DFT results

With PET-OMat-S (machine-learned potential), we obtain for BeCdP₄SiSn (I4̄, #82) a shear modulus (Hill average) of 41.42 GPa, a Young's modulus (Hill average) of 104.3 GPa, an elastic constant C11 of 109.3 GPa, an elastic constant C12 of 51.08 GPa, an elastic constant C13 of 53.95 GPa and an elastic constant C33 of 113.2 GPa.
Calculations on C₃MoSi₂ (P3m1, #156) with PET-OMat-S (machine-learned potential) yield a shear modulus (Hill average) of 94.93 GPa, a Young's modulus (Hill average) of 246.9 GPa, an elastic constant C11 of 356.7 GPa, an elastic constant C12 of 116.5 GPa, an elastic constant C13 of 122.6 GPa and an elastic constant C33 of 426.7 GPa.
Calculations on Hg4RhNi (I4/mmm) with PET-OMat-S (machine-learned potential) yield a shear modulus (Hill average) of 35.96 GPa, a Young's modulus (Hill average) of 94.09 GPa, a highest zone-centre vibration of the computed cell of 195.8 cm⁻¹, a Poisson's ratio (Hill average) of 0.308, a longitudinal speed of sound in a polycrystal of 3.226 km/s and a transverse speed of sound in a polycrystal of 1.698 km/s.
With HSE06, we obtain for Ba₂CoFeMn₂P₄ (C222, #21) a shear modulus (Hill average) of 63.79 GPa, a Young's modulus (Hill average) of 154.9 GPa, a Poisson's ratio (Hill average) of 0.214, a longitudinal speed of sound in a polycrystal of 5.478 km/s, a transverse speed of sound in a polycrystal of 3.302 km/s and an elastic Debye temperature of 417.2 K.
Calculations on BaNaSb (P4/nmm, #129) with PET-OMat-S (machine-learned potential) yield a shear modulus (Hill average) of 16.19 GPa, a Young's modulus (Hill average) of 39.98 GPa, an elastic constant C11 of 50.29 GPa, an elastic constant C12 of 11.73 GPa, an elastic constant C13 of 16.70 GPa and an elastic constant C33 of 36.31 GPa.
Calculations on N₄NbTi₃ (Pmmm, #47) with GFN1-xTB (tight binding) yield a shear modulus (Hill average) of 115.9 GPa, a Young's modulus (Hill average) of 300.1 GPa, a Poisson's ratio (Hill average) of 0.294, a longitudinal speed of sound in a polycrystal of 7.479 km/s, a transverse speed of sound in a polycrystal of 4.037 km/s and an elastic Debye temperature of 656.4 K.
With PET-OMat-S (machine-learned potential), we obtain for Ag₂CdHfS₂Te₂ (Fmm2, #42) a shear modulus (Hill average) of 11.07 GPa, a Young's modulus (Hill average) of 30.58 GPa, a Poisson's ratio (Hill average) of 0.381, a longitudinal speed of sound in a polycrystal of 3.137 km/s, a transverse speed of sound in a polycrystal of 1.376 km/s and an elastic Debye temperature of 150.0 K.
Calculations on HfZrCO (R3m) with SevenNet-0 (machine-learned potential) yield a shear modulus (Hill average) of 36.39 GPa, a Young's modulus (Hill average) of 102.7 GPa, an elastic constant C11 of 334.1 GPa, an elastic constant C12 of 126.2 GPa, an elastic constant C13 of 113.9 GPa and an elastic constant C33 of 349.8 GPa.
With r2SCAN, we obtain for KNa₂P (Fm3̄m, #225) a shear modulus (Hill average) of 17.33 GPa, a Young's modulus (Hill average) of 42.85 GPa, an elastic constant C11 of 46.91 GPa, an elastic constant C12 of 17.15 GPa and an elastic constant C44 of 19.19 GPa.
With MACE-MPA-0 (machine-learned potential), we obtain for SrLa2HfO6 (R3) a shear modulus (Hill average) of 47.56 GPa, a Young's modulus (Hill average) of 124.2 GPa, an elastic constant C11 of 205.7 GPa, an elastic constant C12 of 106.1 GPa, an elastic constant C13 of 63.67 GPa and an elastic constant C33 of 128.8 GPa.
With PET-OMAD-S (machine-learned potential), we obtain for Ba₂HfO₆Pd (Fm3̄m, #225) a shear modulus (Hill average) of 96.46 GPa, a Young's modulus (Hill average) of 241.3 GPa, an elastic constant C11 of 312.8 GPa, an elastic constant C12 of 85.66 GPa, an elastic constant C44 of 86.48 GPa and a Poisson's ratio (Hill average) of 0.251.
Calculations on BaCa₂O₄Sr (P4/mmm, #123) with rigid-ion Morse (force field) yield a shear modulus (Hill average) of 43.58 GPa, a Young's modulus (Hill average) of 110.6 GPa, a highest zone-centre vibration of the computed cell of 520.5 cm⁻¹, a Poisson's ratio (Hill average) of 0.269, a longitudinal speed of sound in a polycrystal of 5.438 km/s and a transverse speed of sound in a polycrystal of 3.055 km/s.